gaseous RhBr3⁺, quartet, cation of: rhodium tribromide; ωB97X-D3(BJ) (remark: a ground state's spin is unsure; the ion may have a lower form); harmonic normal-mode frequency no. 1 of 6 counted from the lowest: 64 1/cm; harmonic normal-mode frequency no. 2 of 6 counted from the lowest: 68 1/cm; harmonic normal-mode frequency no. 3 of 6 counted from the lowest: 79 1/cm; harmonic normal-mode frequency no. 4 of 6 counted from the lowest: 268 1/cm; harmonic normal-mode frequency no. 5 of 6 counted from the lowest: 347 1/cm; harmonic normal-mode frequency no. 6 of 6 counted from the lowest: 380 1/cm